hydroxylated β-Ga₂O₃(010) surface with 5.8 terminal and 5.8 bridging OH groups per nm², surface O atom (bonded to 2 Ga; accepting an H bond from N, accepting an H bond from O; 1.7 Å below the adsorbate-free surface's top heavy atom) beside reacted HfCp(NMe2)3 (turned into C11H25HfN3 (with H2 from the slab, on O)), coverage 0.73 × 10¹⁴ cm⁻²
functional: r2SCAN+rVV10
remark: other products may be lower
smallest bonded O–Ga distance: 1.81 Å
d_max(O–Ga): 1.84 Å
H···A hydrogen-bond length (accepted from O): 1.85 Å
H···A hydrogen-bond length (accepted from N): 2.00 Å